Calculated properties

We ran r2SCAN+rVV10 on a Ti atom (in Cl3Ti; bonded to 3 Cl, and to 2 O of the surface) of the adsorbed product of the step O-H* + TiCl4 → O-TiCl3* + HCl on hydroxylated ZnO(10$\bar{1}$0) surface of wurtzite with 3.0 terminal OH, 3.0 bridging OH and 3.0 H$_2$O molecules per nm² (coverage 0.75 × 10¹⁴ cm⁻²) (remark: the product may have lower forms) and found that its distance from Ti to its nearest bonded Cl neighbour is 2.24 Å, its largest bonded Ti–Cl distance is 2.38 Å, its shortest Ti(adsorbate)–O(surface) bond length is 1.71 Å, its d$_{max}$(Ti–O) to the surface is 2.09 Å and its height h above the top non-H atom of the adsorbate-free slab is 1.1 Å. We ran r2SCAN on HSE06 geometries on the H$_\text{i}$–Si$_\text{Al}$ center in θ-aluminium oxide (charge +1, spin 1/2, on the Al site with 4 O at a mean 1.77 Å, about C1 symmetry, nucleus: O with 1 Si at 1.70 Å and 3 Al at 2.01 to 2.13 Å, 2.15 Å from the atom with the most spin) (remark: this charge is never the stable one; in a test radical the isotropic part was over 25% off the all-electron value) and found that its isotropic hyperfine interaction with the oxygen-17 nucleus is -40.4 MHz and its ¹⁷O anisotropic hfi parameter (A∥ − a)/2 is -8.32 MHz. When Sc$_\text{Hf}$ in hafnium zirconate (Pc) (spin-1/2 center of approximate C1 symmetry in the 0 charge state, polar o-phase, Hf and Zr ordered on alternate (001) planes) is calculated with DFT-HSE06 (remark: a lower, rearranged state exists), the combined contribution of all hafnium atoms to the net spin magnetisation is -0.01 electrons, the combined contribution of all oxygen atoms to the net spin magnetisation is 1.04 electrons, the combined contribution of all scandium atoms to the net spin magnetisation is -0.01 electrons and the combined contribution of all zirconium atoms to the net spin magnetisation is -0.02 electrons. We ran HISS on oxygen interstitial near the heterointerface of an amorphous HfO$_2$ film on amorphous In$_3$GaZn$_2$O$_8$ (4.3 Å deep in a-In$_3$GaZn$_2$O$_8$ from interface 2, coordination 2 In + 2 Zn (q = +2), 3 In + 1 Zn (q = -2)) (remark: one site in one model; includes a wider rearrangement of the stack; the defect moves or rebonds away from this site; not converged with the cell's size; the same calculation in HSE06 missed its lab check) and found that its (+1/-2) charge transition level above the a-In$_3$GaZn$_2$O$_8$ VBM is 1.81 eV. We ran DFT-r2SCAN on Al substituting for Ni at the coincidence interface of Si-terminated NiSi2(111) with O-terminated α-quartz SiO2(0001) (one solute atom per 0.88 nm², matched at 7:4 surface cells, rotated by 19.1°, SiO2 strained by 2.4% and 2.4%) (remark: this method missed its lab check; an idealized interface, with no sites tried inside the SiO2; the partner has distorted; the conductor would break within itself first; the bare oxygen-rich face may have a lower form) and found that its solute-induced change in the work of separation per solute atom in the Rice-Wang model, solute on the NiSi$_2$ side after fracture (negative = embrittling) is -1.40 eV and its shift in the work of separation per unit interface area due to segregation, for cleavage leaving the solute on NiSi$_2$ is -0.26 J/m2. When the band of the symmetric Ti-Cl stretch of Cl bonded to Rh and Ti (one mode per cell) at the reacting site before the step TiCl3* → TiCl2* + Cl* (earlier: TiCl4 dissociates at its bond to Cl) on bare Rh(111) surface (cell area 1.0 nm²) is calculated with DFT-PBEsol (remark: not checked against measurements), the IR intensity per cell with the field normal to the surface is 12 km/mol. We ran DFT-r2SCAN on the C$_\text{i}$–Pt$_\text{Si}$ center in diamond cubic elemental silicon (total magnetization (μB): 1 for q = +1, 0 for q = 0, metastable minimum for q = +1) (remark: the same atoms are lower as another defect; the spin is unsure; such values missed their lab check) and found that its emission FWHM at 0 K for electron capture in charge state +1 is 0.08 eV. When an Re atom at an interstitial site inside a suspended 2H-WSe$_2$ monolayer is calculated with r2SCAN+rVV10 (remark: the same atoms are lower as another defect; not checked against measurements), the binding energy of the free neutral atom to the sheet (positive if bound) is 1.96 eV. We ran r2SCAN on HSE06 geometries on the Mo$_\text{In}$–Ga$_\text{In}$ center in bixbyite indium sesquioxide (charge +2, spin 1/2, on the In site with 6 O at a mean 2.19 Å and the In site with 6 O at a mean 2.19 Å, about C1 symmetry, nucleus: In with 6 O at 2.12 to 2.29 Å, 3.38 Å from the atom with the most spin) (remark: the isotropic part lacks core polarization) and found that its ¹¹⁵In isotropic hyperfine constant is 257 MHz and its anisotropic ¹¹⁵In hyperfine interaction constant b (A∥ = a + 2b) is 4.77 MHz. When a Si dangling bond (backed by three N) with added F near the interface of Si3N4 on the polar faces of GaN (1.0 Å into the amorphous Si3N4 from interface 2, the N face, (000-1), of GaN against Si3N4) is calculated with DFT-r2SCAN (remark: one site in one model; the site was built around H, so may be tight; a lower structure may be missing; not checked against measurements), the binding energy of F relative to an interstitial F 4.7 Å into the amorphous Si$_3$N$_4$, E$_F$ at the GaN midgap (positive = bound) is 2.41 eV and the E$_{bind}$(F) referenced to F interstitial 4.7 Å deep in a-Si$_3$N$_4$, E$_F$ = E$_C$ of GaN, positive for binding is 2.41 eV. When a surface As atom (bonded to 3 Ga, and to Zr of the adsorbate; 0.2 Å below the adsorbate-free surface's top heavy atom; one of 2 alike) beside intact adsorbed ZrCl4 on bare GaAs(110) surface (coverage 0.74 × 10¹⁴ cm⁻²) is calculated with PBEsol ΔSCF on r2SCAN+rVV10 geometries (remark: its lab check passed, but had no case like this; its calibration, in a metal, may not carry over), the E$_B$(As 3d5/2) (adsorbate-free surface E$_{vac}$ = 0, calibrated to one experimental line) is 45.66 eV. We ran HISS on the Li$_\text{i}$–Ti$_\text{Hf}$ center in baddeleyite-type hafnium dioxide (overall spin moment 1 μB when the defect charge is +2, 0 μB when it is +1) (remark: the same atoms are lower as another defect) and found that its ΔQ (+2/+1) is 3.18 amu^½ Å and its ΔR$_{max}$ between charge states +2 and +1 is 0.17 Å. We ran HISS on N_O defect near the interface between amorphous Al$_2$O$_3$ and the amorphous InGaZnO$_4$ beneath it (2.7 Å into the amorphous InGaZnO4 from interface 2, at a site bonded to 1 Ga + 2 In + 1 Zn, Fermi level at the VBM of amorphous InGaZnO4, against N2 molecules and O2 molecules) (remark: one site in one model; not checked against measurements) and found that its E$_f$ (q = 0) is 4.74 eV. We ran transition-state theory on r2SCAN+rVV10 on the reaction Ga-O + CH3OH → Ga-OCH3 + H-O of one molecule with one Ga-O bond in InGaZnO$_4$ in the amorphous state (for one 1.84 Å Ga–O bond chosen for its low-energy transition state, attacked Ga coordinated by 4 O, leaving O by 3 Ga, Ga–O–Ga angles 114° and 152° to that bond) (remark: not checked against measurements; a learned potential made the glass; other bonds change too; includes the molecule's move from another atom, where it may react more easily; the attacked bond doesn't fully break; a higher saddle may lie on the way; no tunnelling or back reaction) and found that its decadic logarithm of the kinetic prefactor in s⁻¹ with the zero-point vibrational term at 25 °C is 14.0, its decadic logarithm of the kinetic prefactor in s⁻¹ with the zero-point vibrational term at 400 °C is 13.1 and its decadic logarithm of the kinetic prefactor in s⁻¹ with the zero-point vibrational term at 900 °C is 12.8. We ran harmonic transition-state theory on optB88-vdW//rev-vdW-DF2 on surface decomposition of AlF$_3$* to AlF$_2$* + F* on the Al termination of Ni$_2$Al$_3$(10$\bar{1}$1) (remark: the same calculation in rev-vdW-DF2 missed its lab check on barriers) and found that its lg(k$_{fwd}$/s⁻¹) at 200 °C is 4.8, its lg(k$_{fwd}$/s⁻¹) at 300 °C is 6.3, its lg(k$_{fwd}$/s⁻¹) at 400 °C is 7.3, its base-10 logarithm of the per-site reverse rate constant in s⁻¹ at 300 °C and unit coverages is 9.1 and its base-10 logarithm of the reactive sticking coefficient at 300 °C is 0.0. When Pt$_\text{i}$ diffusion in zirconium monocarbide (Fm$\bar{3}$m) is calculated with DFT-r2SCAN, the QTAIM charge of Pt in the ground-state configuration is -1.26 e, the local magnetic moment on Pt in the most stable configuration is 0 μB, the relaxation volume in the lowest-energy state is 23.6 Å^3, the shortest Pt-C distance in the lowest-energy state is 2.19 Å and the shortest Pt-Zr distance in the lowest-energy state is 2.57 Å. We ran collision-limit rate theory on ωB97M-V//ωB97X-D3(BJ) on the vapor-phase ligand metathesis of TaH$_2$Cl$_3$ with BH$_3$ giving TaH$_3$Cl$_2$ and BH$_2$Cl (remark: not checked against measurements; no saddle was found, and the real rate may be far lower; the pair may be trapped as a complex) and found that its upper bound on log10(k$_∞$/cm³ molecule⁻¹ s⁻¹) at 100 °C is -14.7, its upper bound on log10(k$_∞$/cm³ molecule⁻¹ s⁻¹) at 200 °C is -13.3, its upper bound on log10(k$_∞$/cm³ molecule⁻¹ s⁻¹) at 300 °C is -12.3 and its upper bound on log10(k$_∞$/cm³ molecule⁻¹ s⁻¹) at 400 °C is -11.6. When an In atom (bonded to 6 O; 3.76 Å from the defect) at an O vacancy (charge +2; the missing O was bonded to 1 In and 2 Ga; nearest metals Ga at 2.1 Å, In at 2.2 Å, Ga at 2.6 Å, Ga at 2.8 Å and In at 3.6 Å) in amorphous In-Ga-O with In:Ga = 2:1 is calculated with HSE06 on r2SCAN geometries (remark: such values missed their lab check, which had only other elements; a learned potential made the glass; includes a lasting rearrangement of the glass), the ¹¹⁵In quadrupolar coupling constant C_Q is -206 MHz. When a Zn atom (bonded to 4 O; 3.53 Å from the defect) (the lower in shift of 2 such) at an O vacancy holding one H (charge -1; as H on metal; the missing O was bonded to 2 Ga and 1 Zn; nearest metals Ga at 1.7 Å, Ga at 2.0 Å, Zn at 2.2 Å, Ga at 3.6 Å and Ga at 3.6 Å) in amorphous Ga-Zn-O with Ga:Zn = 1:1 is calculated with DFT-r2SCAN (remark: not checked against measurements; a learned potential made the glass; metals trap two of the electrons; without the cell's charged background, about 0.2 eV higher per unit of positive charge; with the core hole its sign may differ), the initial-state Zn 1s core-level shift (CLS) from the mean Zn binding energy in the defect-free film is -0.55 eV and the defect-induced initial-state shift in the Zn 1s binding energy of the same atom is -0.19 eV. We ran r2SCAN+rVV10//rev-vdW-DF2 on the reaction Ni(CH2CHCH2)(Cp)* → Ni(CH2CHCH2)* + (Cp)* on Si-terminated NiSi2(111) precovered with 15.6 Ni per nm² (1.15 nm² cell) (remark: the same calculation in rev-vdW-DF2 missed its lab check on clean surfaces' barriers; close to its periodic image, so may depend on the cell's size) and found that its activation barrier relative to the adsorbed reactant is 0.25 eV and its transition-state energy relative to the gas-phase reactant is -2.57 eV. When gaseous SiBr(NMe2)3 (name: bromotris(dimethylamino)silane) is calculated with binary-encounter-Bethe (BEB) theory on G0W0 levels//ωB97X-D3(BJ) (remark: not checked against measurements), the electron-impact ionization rate constant (Maxwellian EEDF, T$_e$ = 2 eV) is 1.1e-15 m³/s, the electron-impact ionization rate constant (Maxwellian EEDF, T$_e$ = 3 eV) is 8.1e-15 m³/s, the electron-impact ionization rate constant (Maxwellian EEDF, T$_e$ = 5 eV) is 4.8e-14 m³/s and the electron-impact ionization rate constant (Maxwellian EEDF, T$_e$ = 10 eV) is 2.4e-13 m³/s. When intact adsorbed Si(OEt)4 on bare m-ZrO$_2$($\bar{1}$11) surface (coverage 0.75 × 10¹⁴ cm⁻²) is calculated with r2SCAN on r2SCAN+rVV10 geometries, the ΔVL on adsorption with respect to the adsorbate-free substrate is -1.00 eV. When gaseous ScCl2(NMe2) (name: dichloro(dimethylamido)scandium) is calculated with B2GP-PLYP-D3(BJ)//ωB97X-D3(BJ) (remark: not checked against measurements), the ionisation energy (vertical) is 8.91 eV, the adiabatic ionization energy is 8.28 eV, the vertical electron affinity (VEA) is 0.79 eV, the adiabatic electron affinity (EA_a) is 1.01 eV and the E(neutral) − E(anion) at the anion's equilibrium geometry is 1.19 eV. We ran rev-vdW-DF2 on solid Hg(S2CNMe2)2 (molecular crystal, space group C2/c, 2 formula units per primitive cell) (remark: this method missed its lab check on differences between like compounds; probably too high, as the crystal has no thermal expansion or disorder; a very soft mode may overstate the entropy and pressure) and found that its Δ$_{sub}$S at 298 K and 1 bar is 262 J/(mol K).